Calculated properties

GeCrTe3, 2D sheet by revPBE → net magnetic moment 0.60 μB per atom
monoclinic KCrF3 (C2/m, #12) by HSE06 → net magnetic moment 0.80 μB per atom
bunsenite (NiO) by RPBE (remark: not the ground state) → net magnetic moment 0.94 μB per atom
D019 WCo3 (P63/mmc) by PW91 → net magnetic moment 0.20 μB per atom